At the r2SCAN with a full core hole level, an O atom (neighbours Ga at 1.83 Å (which has 4 O), Zn at 1.93 Å (4 O), Zn at 1.95 Å (4 O)) in amorphous InGaZnO4 of low density (5.24 g/cm³) (defect-free, quenched sample 8, 1 eV broadening, energy scale calibrated to ZnO's measured peak) (remark: such values missed their lab check; a learned potential made the glass) shows a photon energy at which the O K-edge absorption cross section first reaches 0.25 Mb of 532.35 eV, an absorption-weighted mean photon energy ⟨E⟩ at the O K edge from 528 to 548 eV of 538.63 eV, an O K-edge NEXAFS peak position (1st of 2) of 534.8 eV and an energy of the 2nd of 2 peaks in the O K-edge XANES of 546.2 eV.